compound, case, functional, Sc-N internuclear distance for the bond broken in going from reactants to products [Å], Sc-N MBO (bond broken on reaction), interatomic distance for the Si–Si bond that undergoes cleavage [Å], Mayer bond index of the scissile Si–Si bond, Sc–Si distance (bond formed in the reaction) [Å], MBO(Sc–Si) for the bond formed during the reaction
first-order saddle point of the gas-phase silylation reaction Sc(N(CH3)2)3 + Si2H6 -> Sc(N(CH3)2)2(SiH3) + SiH3N(CH3)2, "spin multiplicity 1, reaction step 2/2", ωB97X-D3(BJ), 2.19, 0.41, 2.49, 0.70, 2.71, 0.43